Calculations on CH3OH(ads) → CH3O(ads) + H(ads) on Rh(211) at a Cl precoverage of 5.6 nm⁻² (1.07 nm² surface supercell) with rev-vdW-DF2 yield an O-H bond length in the transition state (breaking bond) of 1.59 Å, a modulus of the imaginary harmonic frequency of the transition structure on a rigid slab of 589 cm^-1, a net atomic Bader charges summed over the adsorbate in the transition state of -0.23 e and a ZPVE correction to the forward barrier height of -0.23 eV.
Calculations on the COH* → CO* + H* step on the (001) face of Al/Cu-terminated η2-CuAl, indexed with b < c < a with rev-vdW-DF2 yield an O-H bond length in the transition state (breaking bond) of 1.37 Å, a modulus of the imaginary harmonic frequency of the transition structure on a rigid slab of 1268 cm^-1, a net atomic Bader charges summed over the adsorbate in the transition state of -1.94 e and a ZPVE correction to the forward barrier height of -0.17 eV.
Calculations on CH3CH2OH(ads) → CH3CH2O(ads) + H(ads) on Mo(110) at an I precoverage of 5.3 nm⁻² (1.12 nm² surface supercell) with rev-vdW-DF2 (remark: the layer rearranges into a higher form than its reference, and a lower one may exist) yield an O-H bond length in the transition state (breaking bond) of 1.30 Å, a modulus of the imaginary harmonic frequency of the transition structure on a rigid slab of 1357 cm^-1, a net atomic Bader charges summed over the adsorbate in the transition state of -0.44 e and a ZPVE correction to the forward barrier height of -0.19 eV.
With rev-vdW-DF2, we obtain for the reaction H2O* + I* → HI* + OH* on Al-terminated D023-ZrAl3(110) an O-H bond length in the transition state (breaking bond) of 1.34 Å, a H-I bond length in the transition state (forming bond) of 1.85 Å, a modulus of the imaginary harmonic frequency of the transition structure on a rigid slab of 554 cm^-1, a net atomic Bader charges summed over the adsorbate in the transition state of -0.90 e and a ZPVE correction to the forward barrier height of -0.15 eV.